Simulation summary

Q: What does TASK give for Sc2OS2 (P4/nmm)?
A: The calculated minimum direct band gap is 0.499 eV.

Q: What does LDA give for ScIn2AlN4 (P4/mmm, #123) (remark: doubtful: it includes the strain energy of another functional's geometry)?
A: The formation enthalpy is -0.77 eV atom⁻¹.

Q: What does LDA give for infinite-layer SrCuO2 (P4/mmm) (-2.4% biaxial strain in the (100) plane)?
A: The density of states N(E) averaged over approximately E_F ± 0.2 eV is 0.175 states/eV per atom, the average Fermi velocity is 6.778 10⁵ m/s, the strain energy E_s is 12.37 meV/atom and the mean biaxial stress (tension positive) is -6.677 GPa.

Task: estimate the optB86b-vdW result for Ru2NiAl4 (R-3m, #166).
Answer: formation enthalpy -0.52 eV atom⁻¹

Q: What does HSEsol give for Pd5PbSb (P4/mmm, #123)?
A: The density of states N(E) averaged over approximately E_F ± 0.2 eV is 0.289 states/eV per atom.

Q: What does HSE06+D3 give for Ga7AlSe5S3 (P3m1, #156) (at 1 GPa)?
A: The relative volume variation is -4.055 %.

Q: What does vdW-DF-cx give for In3S4 (Cmmm, #65) (-2% uniaxial strain along [010])?
A: The density of states N(E) averaged over approximately E_F ± 0.2 eV is 0.139 states/eV per atom and the uniaxial stress σ (positive in tension) is -2.271 GPa.

Q: What does BEEF-vdW give for Sc2NO (R-3m, #166)?
A: The density of states N(E) averaged over approximately E_F ± 0.2 eV is 0.279 states/eV per atom and the average Fermi velocity is 6.463 10⁵ m/s.

Q: What does PBEsol give for Mg2Cd2ZnS5 (Cm)?
A: The lattice constant a is 13.26 angstrom, the b lattice parameter is 3.998 angstrom, the unit cell dimension c is 9.820 angstrom, the density is 3.653 g/cm^3, the average nearest-neighbor distance is 2.412 angstrom and the cell angle beta (conventional cell) is 119.3 degrees.

Q: What does MACE-MPA-0 (machine-learned potential) give for Mo3Ru3AgAl (Pmm2, #25) (+3% shear strain between [010] and [001])?
A: The strain energy E_s is 1.646 meV/atom and the shear stress component is 1.188 GPa.

Task: estimate the MGGAC result for Sc2MnNi3 (Cmmm, #65).
Answer: density of states N(E) averaged over approximately E_F ± 0.2 eV 0.669 states/eV per atom, degree of spin polarisation around E_F -25.03 % and maximum atom-resolved spin moment 3.870 μB

Q: What does optPBE-vdW give for CsVI6 (F-43m)?
A: The net magnetic moment μ is 0.04 μB per atom.

Q: What does r2SCAN give for MnCo3Ga2 (P-3m1, #164) (-1.2% uniaxial strain along [1-100])?
A: The average transverse strain is 0.358 %.

Q: What does r2SCAN give for HgBe4S5 (I-4, #82)?
A: The median ħω of optical transitions is 7.331 eV.

Task: estimate the rev-vdW-DF2 result for InSH (Pm, #6).
Answer: calculated band gap 1.65 eV

Task: estimate the PBE+U result for Eu2Re3B6 (C2/c, #15).
Answer: atomic volume 12.5 Å^3/atom